{"compound": "CuAgSrBaO₄", "space_group": "Pmmm", "method": "TASK", "electronic DOS in a window of about ±0.4 eV centered on the Fermi energy [states/eV per atom]": 0.158}
{"compound": "SrNaAs", "space_group": "F-43m", "system": "(110)-oriented surface, 10.1 Å film", "method": "optB88-vdW", "remark": "doubtful: it includes the strain energy of another functional's geometry", "surface energy γ [J m-2]": 0.62}
{"compound": "TiIrO4", "space_group": "Pmn21", "system": "neutral Ir vacancy, 48-atom cell", "method": "r2SCAN meta-GGA", "average outward movement of the atoms coordinating the defect site [Å]": 0.103, "largest host-atom relaxation distance [Å]": 0.157}
{"compound": "GeSi₁₃", "space_group": "Cm", "method": "DFT (PBEsol)", "lattice constant a [Å]": 16.81, "cell parameter along the b axis [Å]": 3.861, "length of lattice vector c [Å]": 9.448}